Computed values

- cesium lead bromide (CsPbBr<sub>3</sub>) [I4/mcm]: SevenNet-0+D3(BJ) (machine-learned potential) formation energy -1.5 eV/atom
- HfTa2Mo3C6 [P4/mmm]: r2SCAN formation energy -0.4 eV/atom
- TaTe2H [R3m]: optB88-vdW formation energy -0.4 eV/atom
- LaAu<sub>5</sub> [F-43m]: LDA formation energy -0.5 eV/atom
- LaPd<sub>4</sub>In<sub>2</sub> [I4/mmm]: r²SCAN+SOC formation energy -0.8 eV/atom
- K<sub>3</sub>RbGe<sub>2</sub>As<sub>4</sub> [Cm]: rSCAN (remark: doubtful: it includes the strain energy of another functional's geometry) formation energy -0.5 eV/atom
- ordered Cd<sub>0.75</sub>Zn<sub>0.25</sub>Te [Cm]: PBEsol+D3 formation energy -0.3 eV/atom
- BaCaCdTe3 [Cmcm, no. 63]: LDA (remark: doubtful: it includes the strain energy of another functional's geometry) formation energy -1.3 eV/atom